Computed values

Crystal, Case, Theory, Remark, Mean Bader charge before the modification (surface O bonded to 1 H of the added atoms) [e], Mean Bader charge after the modification (surface O bonded to 1 H of the added atoms) [e], Mean length of the intact back bonds to Zn before the modification (surface O bonded to 1 H of the added atoms) [Å], Mean length of the intact back bonds to Zn after the modification (surface O bonded to 1 H of the added atoms) [Å]
restructured amorphous InGaZnO4 surface bearing OH groups following uptake of 0.9 HCl per nm², A = 1.16 nm² per surface cell, r²SCAN+rVV10, "a rebuilt layer, which a real surface needn't reach; one patch of a glass that a learned potential made", -1.24, -1.25, 1.937, 2.052